adsorbate-free W(110), surface W atom (bonded to H and 10 W; 0.1 Å below the adsorbate-free surface's top heavy atom) beside the adsorbed product of the step Ta(NMe2)5 → Ta(NMe2)4* + NMe2*, θ = 0.88 nm⁻²
functional: r2SCAN+rVV10
remark: the product may have lower forms
interatomic distance between bonded W and H atoms: 2.20 Å
shortest W–W bond: 2.63 Å
longest W–W bond: 3.13 Å